DFT results

According to r²SCAN, of the electrons alone, at long wavelengths, cubic Cs<sub>2</sub>RbGaF<sub>6</sub> [#225] has a refractive index n of 1.488 and a birefringence Δn of 0.000.
According to r²SCAN, of the electrons alone, tetragonal BeB<sub>2</sub>S<sub>4</sub> [#82] has a refractive index n of 2.461 and a birefringence Δn of 0.041.
At the r²SCAN, of the electrons alone, at long wavelengths level, triclinic ordered CuAs<sub>1.5</sub>P<sub>0.5</sub> [#2] shows a refractive index n of 4.280 and a birefringence Δn of 0.411.
According to r²SCAN, of the electrons alone, tetragonal MgHg<sub>2</sub>Cd<sub>2</sub>Te<sub>5</sub> [#119] has a refractive index n of 2.980 and a birefringence Δn of 0.139.
According to r²SCAN, of the electrons alone, at long wavelengths, monoclinic PdAsP [#9] has a refractive index n of 4.410 and a birefringence Δn of 0.588.
At the r²SCAN, of the electrons alone, at long wavelengths level, monoclinic SnPO<sub>3</sub>F (tin(II) monofluorophosphate) [#9] shows a refractive index n of 1.650 and a birefringence Δn of 0.052.
According to r²SCAN, of the electrons alone, at long wavelengths, monoclinic K<sub>2</sub>Zn<sub>3</sub>O<sub>4</sub> [#15] has a refractive index n of 1.874 and a birefringence Δn of 0.044.
According to r²SCAN, of the electrons alone, at long wavelengths, monoclinic BiCuO<sub>2</sub> [#11] has a refractive index n of 2.537 and a birefringence Δn of 0.301.
At the r²SCAN, of the electrons alone, at long wavelengths level, tetragonal Ba<sub>2</sub>CaPbF<sub>8</sub> [#123] shows a refractive index n of 1.576 and a birefringence Δn of 0.005.
According to r²SCAN, of the electrons alone, at long wavelengths, orthorhombic Na<sub>5</sub>AsS<sub>4</sub>F<sub>2</sub> [#38] has a refractive index n of 1.808 and a birefringence Δn of 0.070.
According to r²SCAN, of the electrons alone, at long wavelengths, orthorhombic Na<sub>3</sub>AsS<sub>4</sub> (sodium thioarsenate) [#36] has a refractive index n of 1.831 and a birefringence Δn of 0.056.
According to r²SCAN, of the electrons alone, at long wavelengths, orthorhombic Ca<sub>2</sub>TiO<sub>4</sub> [#61] has a refractive index n of 2.136 and a birefringence Δn of 0.059.